Computed values

* Cu (copper) (Fm-3m), silicon impurity atom on the (100) facet, unreconstructed vicinal (9 -1 1) surface, steps along [011], terrace width 11.4 Å, one Si atom per 7.6 Å of step length: r²SCAN+rVV10 on rescaled PBEsol geometries (remark: not checked against measurements) step binding energy (most stable step site vs. most stable terrace site, positive if the step is favored) 0.15 eV, ΔE_step per unit step length (Si, terrace → step) -20 meV/Å, log₁₀(θ_step/θ_terrace) for the most favorable step and terrace sites in the dilute Boltzmann limit at 25 °C 2.6, log₁₀(θ_step/θ_terrace) for the most favorable step and terrace sites in the dilute Boltzmann limit at 200 °C 1.6, log₁₀(θ_step/θ_terrace) for the most favorable step and terrace sites in the dilute Boltzmann limit at 400 °C 1.1
* Ru (P63/mmc), adsorbed atomic N on the (0001) surface, unreconstructed, with the B step (close-packed, with a triangular microfacet), on the vicinal (01-19) surface with terraces 10.5 Å wide on average, between A and B steps in turn, one N per 8.1 Å of step: RPBE on rescaled PBEsol geometries (remark: not checked against measurements) step binding energy (most stable step site vs. most stable terrace site, positive if the step is favored) -0.30 eV, ΔE_step per unit step length (N, terrace → step) 37 meV/Å, log₁₀(θ_step/θ_terrace) for the most favorable step and terrace sites in the dilute Boltzmann limit at 25 °C -5.1, log₁₀(θ_step/θ_terrace) for the most favorable step and terrace sites in the dilute Boltzmann limit at 200 °C -3.2, log₁₀(θ_step/θ_terrace) for the most favorable step and terrace sites in the dilute Boltzmann limit at 400 °C -2.3